MgCu2O4 in Imma, neutral Mg vacancy, 28-atom cell; HSE; density of states within about 0.4 eV of the Fermi energy: 0.087 states/eV per atom; near-EF spin polarization: -99.95 %; net spin magnetic moment per cell: 10 μB; maximum atom-resolved spin moment: 0.905 μB